DFT results

Ga2PdHf6 [P-62m] by r²SCAN => density of electronic states g(E) within roughly 0.2 eV on either side of the Fermi level 0.802 states/eV per atom
VCu3 [Fm-3m] by OFR2 => density of electronic states g(E) within roughly 0.2 eV on either side of the Fermi level 0.555 states/eV per atom, avg. Fermi velocity vF 2.909 10⁵ m/s
W4MoN5 [P-6m2] by GGA-PBEsol => density of electronic states g(E) within roughly 0.2 eV on either side of the Fermi level 0.518 states/eV per atom
IrOs2 [C2/m] by GGA-PBEsol => density of electronic states g(E) within roughly 0.2 eV on either side of the Fermi level 0.779 states/eV per atom
PdCoFeV [Pmmm] by r²SCAN (remark: doubtful) => density of electronic states g(E) within roughly 0.2 eV on either side of the Fermi level 0.521 states/eV per atom, avg. Fermi velocity vF 3.322 10⁵ m/s, spin polarization around the Fermi energy -87.48 %, isotropic shear modulus μ (Hill approximation) 101.0 GPa, Hill-averaged Young's modulus 251.0 GPa, maximum atom-resolved spin moment 2.808 Bohr magnetons
ordered SrSn0.75Si0.25 [Pmm2], uniaxial strain ∥ [001]: +3% by HSE => density of electronic states g(E) within roughly 0.2 eV on either side of the Fermi level 0.291 states/eV per atom
Fe3Pt2Ni3 [P-4m2] by revTPSS => density of electronic states g(E) within roughly 0.2 eV on either side of the Fermi level 0.887 states/eV per atom, spin polarization around the Fermi energy -62.66 %, maximum atom-resolved spin moment 2.935 Bohr magnetons
Al4AgCoRu3 [Fmm2], under biaxial strain of +1.2% in the (001) plane by HSE (remark: doubtful: the average over energy may be far from the value at the Fermi level itself, and can even change the other way) => density of electronic states g(E) within roughly 0.2 eV on either side of the Fermi level 0.279 states/eV per atom
In3CuCo4 [P3m1] by GGA-PBEsol => density of electronic states g(E) within roughly 0.2 eV on either side of the Fermi level 1.085 states/eV per atom, spin polarization around the Fermi energy -62.80 %, maximum atom-resolved spin moment 1.682 Bohr magnetons
ZrNbGa4 [P6/mmm] by HSE => density of electronic states g(E) within roughly 0.2 eV on either side of the Fermi level 0.780 states/eV per atom
MoIrO5 [Amm2], at p = 8 GPa by GGA-PBEsol => density of electronic states g(E) within roughly 0.2 eV on either side of the Fermi level 0.247 states/eV per atom
Nb2CoTa5 [Imm2] by GGA-PBEsol => density of electronic states g(E) within roughly 0.2 eV on either side of the Fermi level 0.966 states/eV per atom
Sc2SeTe2 [R-3m] by LDA => density of electronic states g(E) within roughly 0.2 eV on either side of the Fermi level 0.142 states/eV per atom
AuSn4P2 [C2/m] by rev-vdW-DF2 => density of electronic states g(E) within roughly 0.2 eV on either side of the Fermi level 0.329 states/eV per atom
Ta5Mo [Cmmm], at 16 GPa by HSE => density of electronic states g(E) within roughly 0.2 eV on either side of the Fermi level 0.795 states/eV per atom
NbTiSi4 [F222] by r²SCAN => density of electronic states g(E) within roughly 0.2 eV on either side of the Fermi level 0.246 states/eV per atom
Ag2Ta2Se5S [Cm], -2% uniaxial strain along [010] by GGA-PBEsol => density of electronic states g(E) within roughly 0.2 eV on either side of the Fermi level 0.113 states/eV per atom, strain energy 2.729 meV atom⁻¹, σ_uniaxial (tensile > 0) -1.894 GPa
Au4HfMg3 [P4/mmm] by BLYP => density of electronic states g(E) within roughly 0.2 eV on either side of the Fermi level 0.496 states/eV per atom
Sc4AsSb2Bi [P2/m], at 1 GPa by HSE => density of electronic states g(E) within roughly 0.2 eV on either side of the Fermi level 0.103 states/eV per atom
Zr2Se3 [R-3] by MS-B86bl => density of electronic states g(E) within roughly 0.2 eV on either side of the Fermi level 0.423 states/eV per atom
BaY2S2 [I4/mmm] by r²SCAN => density of electronic states g(E) within roughly 0.2 eV on either side of the Fermi level 0.808 states/eV per atom
SnAlFe [I4mm], (001) biaxial strain, ε∥ = +2.25%, ε⊥ = 0 by SOGGA11 => density of electronic states g(E) within roughly 0.2 eV on either side of the Fermi level 0.242 states/eV per atom, avg. Fermi velocity vF 5.037 10⁵ m/s, spin polarization around the Fermi energy 79.72 %, maximum atom-resolved spin moment 1.234 Bohr magnetons, strain energy 8.854 meV atom⁻¹, avg. in-plane stress (+ = tension) 4.312 GPa
B2 IrTi, at p = 12 GPa by r2SCAN+rVV10 => density of electronic states g(E) within roughly 0.2 eV on either side of the Fermi level 1.639 states/eV per atom
Ni4PdIr3 [Pmm2] by HSE => density of electronic states g(E) within roughly 0.2 eV on either side of the Fermi level 0.801 states/eV per atom
Ir6CrMo [P4/mmm], uniaxial strain ∥ [100]: -4.5% by MS-PBEl => density of electronic states g(E) within roughly 0.2 eV on either side of the Fermi level 0.585 states/eV per atom, spin polarization around the Fermi energy 38.01 %, maximum atom-resolved spin moment 2.258 Bohr magnetons
HgF [Fm-3m] by r2SCAN+D4 => density of electronic states g(E) within roughly 0.2 eV on either side of the Fermi level 0.429 states/eV per atom, avg. Fermi velocity vF 5.867 10⁵ m/s
SeTe [C2/m], +1% biaxial strain in the (001) plane by r2SCAN+rVV10 => density of electronic states g(E) within roughly 0.2 eV on either side of the Fermi level 0.287 states/eV per atom, avg. Fermi velocity vF 7.947 10⁵ m/s
AlMn3Cr2 [P4/mmm], at p = 10 GPa by GGA-PBEsol => density of electronic states g(E) within roughly 0.2 eV on either side of the Fermi level 0.681 states/eV per atom
CaPtSb2 [P4/nmm] by rMS-RPBEl => density of electronic states g(E) within roughly 0.2 eV on either side of the Fermi level 0.418 states/eV per atom
NiCuAl4 [P3m1] by r²SCAN => density of electronic states g(E) within roughly 0.2 eV on either side of the Fermi level 0.313 states/eV per atom
TaPtS2Te2 [P3m1] by LDA => density of electronic states g(E) within roughly 0.2 eV on either side of the Fermi level 0.556 states/eV per atom
PbHgY [P63mc] by HSE => density of electronic states g(E) within roughly 0.2 eV on either side of the Fermi level 0.405 states/eV per atom